DFT results

With LDA on r²SCAN+rVV10 geometries, we obtain for a freestanding (111)-oriented ZrO2 thin film 5 cation layers thick, cut from the ferroelectric orthorhombic Pca2_1 phase (polarization along c, fluorine substituted for oxygen 2:1 on both surfaces, 1 O replaced per surface per 46 Å² cell) (remark: not checked against measurements) an energy of the crystal that it was cut from relative to the bulk monoclinic (P21/c) phase of 40.1 meV per cation.